First-principles data

a collision-limit estimate on PBE0-D3(BJ) predicts that the gas-phase reaction Ag(OMe) → Ag + OMe (remark: not checked against measurements) has an upper bound on log10(k∞/s⁻¹) at 200 °C of -0.9, an upper bound on log10(k∞/s⁻¹) at 300 °C of 2.0 and an upper bound on log10(k∞/s⁻¹) at 400 °C of 4.0.

r2SCAN-D4//rev-vdW-DF2 gives the vaporization of solid SnCl2 according to 2 SnCl2(s) → Sn2Cl4(g) (chain structure, space group Pnma, 4 formula units per primitive cell) (remark: the same calculation in rev-vdW-DF2 missed its lab check on differences between like compounds) a static sublimation energy without vibrational contributions of 137.3 kJ/mol and an enthalpy of sublimation at 298 K of 132.9 kJ/mol.

LAK on r2SCAN geometries predicts that an O atom (bonded to 4 Zn at 1.90 to 2.02 Å) in amorphous In-Zn oxide (In:Zn = 1:5) (defect-free, quenched sample 2) (remark: such values missed their lab check; a learned potential made the glass) has a ¹⁷O quadrupole coupling constant (C_Q) of 2.15 MHz.

LAK on r2SCAN geometries predicts that an O vacancy (charge +1; the missing O was bonded to 4 Ga; nearest metals Ga at 1.7 Å, Ga at 2.1 Å, Ga at 2.2 Å, Ga at 2.3 Å and Ga at 3.3 Å) in amorphous Ga2O3 (remark: not checked against measurements; a learned potential made the glass; this form is never the stable one in HSE06) has an rms EPR linewidth ΔB_rms (whole pattern, In, Ga and H hyperfine structure) of 110.7 mT, an RMS field spread σ_B of the whole In, Ga and H EPR hyperfine pattern about its center of gravity (largest single-nucleus contribution excluded) of 6.9 mT and a spin participation ratio (as a fraction of a cell of about 180 atoms) of 0.030.

PBEsol + Boltzmann transport with a constant mean free path predicts that A15 Nb3Bi (r2SCAN-relaxed structure) (remark: not checked against measurements) has an orbital magnetoresistance with the field perpendicular to the current (three-axis average, field × mean free path = 100 T nm) of 6.1 %, an orbital magnetoresistance with the field perpendicular to the current (three-axis average, field × mean free path = 1000 T nm) of 110 %, an orbital Δρ_∥/ρ_0 averaged over three axes at Bℓ = 100 T·nm of 2.5 % and an orbital Δρ_∥/ρ_0 averaged over three axes at Bℓ = 1000 T·nm of 27 %.

r2SCAN + Boltzmann transport with a constant relaxation time gives hexagonal Hf5NiSn3 (P6_3/mcm) (r2SCAN-relaxed structure) (remark: this method missed its lab check on Hall coefficients for a constant mean free path; a component's sign depends on the scattering that is assumed; so anisotropic that a polycrystal's value can lie far from the mean) an ordinary Hall coefficient R_0 at 295 K in a weak field parallel to a (negative for electron-like carriers) of -1.67 ×10⁻¹⁰ m³/C, a low-field ordinary Hall coefficient R_H at 295 K for B ∥ c of -6.05 ×10⁻¹⁰ m³/C and a directionally averaged low-field Hall coefficient R_0 at T = 295 K of -3.13 ×10⁻¹⁰ m³/C.

PBEsol on HSE06 geometries gives a vacancy–titanium defect pair (VN–TiSi) in beta-Si3N4 (charge -3, spin 1, on the N site with 3 Si at a mean 1.74 Å, about Cs symmetry, nucleus: Ti with 3 N at 2.02 to 2.11 Å and 2 Si at 2.48 Å, part of the defect and with the most spin) (remark: not checked against measurements; the ground state is unsure) a quadrupole coupling constant eQV_zz/h for titanium-47 of 43.9 MHz.

r2SCAN+rVV10 gives one Ne atom in phosphosilicate glass (PSG) with P:Si = 1:8 (Si32P4O74 model) (at rest in the deepest energy well of a single cell, centered 2.95 Å from the closest atom of the undisturbed matrix, with a closest contact of 2.96 Å between Ne and O) (remark: the glass is a bond-switching model) an ω_harm of the guest (highest mode, fixed host) of 90 cm⁻¹, a rigid-host harmonic frequency ω of guest mode 2 (in descending order of frequency) of 70 cm⁻¹ and a guest harm. vib. freq. (3rd highest, glass fixed) of 40 cm⁻¹.